First-principles data

Calculations on a titanium–oxygen defect pair (Ti_Hf–Oᵢ) in polar orthorhombic HfO₂ (space group Pca2₁) (charge -1, spin 1/2, about C1 symmetry, nucleus: O with 1 Ti at 1.92 Å, 1 O at 2.02 Å and 2 Hf at 2.08 to 2.39 Å, part of the defect, 2.02 Å from the atom with the most spin) with HSE06 (remark: this charge is never the stable one; the electron may be partly the host's own) yield an isotropic hyperfine interaction with the oxygen-17 nucleus of -81.3 MHz, a ¹⁷O dipolar hyperfine coupling T (A∥ = a_iso + 2T) of -62.4 MHz, a nuclear quadrupole coupling constant of ¹⁷O of -5.56 MHz, a ηQ of 0.81, a site spin magnetisation (Voronoi-cell integration) of 0.380 electrons and a local s-channel spin population (PAW-sphere projection) of 0.012 electrons.

With PBEsol on HSE06 geometries, we obtain for a niobium–yttrium defect pair (Nb_Zr–Y_Zr) in baddeleyite (ZrO₂) (charge -1, spin 1/2, about C1 symmetry, nucleus: O with 1 Nb at 2.01 Å, 1 Zr at 2.02 Å and 1 Y at 2.19 Å, 2.01 Å from the atom with the most spin) an isotropic hyperfine interaction with the oxygen-17 nucleus of 2.04 MHz, a ¹⁷O dipolar hyperfine coupling T (A∥ = a_iso + 2T) of -1.63 MHz, a nuclear quadrupole coupling constant of ¹⁷O of 1.61 MHz and a site spin magnetisation (Voronoi-cell integration) of 0.011 electrons.

Calculations on an oxygen divacancy (V_O–V_O) in θ-Al₂O₃ (charge +1, spin 1/2, on the O site with 3 Al at a mean 1.83 Å and the O site with 3 Al at a mean 1.79 Å, about C1 symmetry, nucleus: O with 4 Al at 1.84 to 1.99 Å, 4.19 Å from the atom with the most spin) with DD-PBE0 on HSE06 geometries (remark: this charge is never the stable one) yield an isotropic hyperfine interaction with the oxygen-17 nucleus of -29.2 MHz, a ¹⁷O dipolar hyperfine coupling T (A∥ = a_iso + 2T) of -3.66 MHz, a nuclear quadrupole coupling constant of ¹⁷O of -1.78 MHz and a site spin magnetisation (Voronoi-cell integration) of 0.029 electrons.

With PBEsol on HSE06 geometries, we obtain for a tin–vacancy defect pair (Sn_Ga–V_Ga) in monoclinic Ga₂O₃ (charge 0, spin 1, on the Ga site with 4 O at a mean 1.84 Å and the Ga site with 4 O at a mean 1.84 Å, about C2h symmetry, nucleus: O with 2 Ga at 1.98 Å, with the most spin, mean of 2 alike) an isotropic hyperfine interaction with the oxygen-17 nucleus of -13.2 MHz, a ¹⁷O dipolar hyperfine coupling T (A∥ = a_iso + 2T) of -57.2 MHz, a nuclear quadrupole coupling constant of ¹⁷O of -11.6 MHz and a site spin magnetisation (Voronoi-cell integration) of 0.796 electrons.